With HSE06-D3(BJ)//r2SCAN+rVV10, we obtain for the etch step (*O)3Si(OH) + HF(g) + H2O(g) → (*O)2SiF(OH) + *OH + H2O(g) (HF breaking the Si-O back bond, with H2O as the proton's relay) on amorphous SiO2 carrying 2.1 O-bound trimethylsilyl groups and 2.1 OH on each square nanometer (surface Si with pre-reaction bonds to O of 1.60, 1.61, 1.62 and 1.65 Å, of which the 1.61 Å one breaks, lateral cell area 1.45 nm²) (remark: one patch of a glass that a learned potential made; one site of one small amorphous model) a theoretical electronic gap of the starting thin slab model, counting surface states of 6.50 eV, a highest occupied level of the slab relative to the vacuum level before reaction of -7.68 eV, a pre-reaction lowest unoccupied energy level of the slab with respect to vacuum of -1.18 eV, a theoretical E_LUMO − E_HOMO of the reacted thin slab (surface states counted, any gas product removed) of 6.51 eV, a highest occupied orbital energy ε_HOMO of the slab relative to E_vac (post-step, any volatile product removed) of -7.61 eV and an E_LUMO of the reacted slab (E_vac = 0, any gas product removed) of -1.10 eV.